TiSi2 in Cmcm, interstitial Zn (Zn_i) diffusion, cell edges ordered a < c < b | RPBE on r2SCAN geometries (remark: not checked against measurements) | activation energy for migration in the [100] direction: 1.39 eV | migration energy in the (010) plane: 1.48 eV | migration barrier in all three dimensions: 2.18 eV | highest saddle-point energy along the Zn diffusion path relative to bulk Zn: 4.93 eV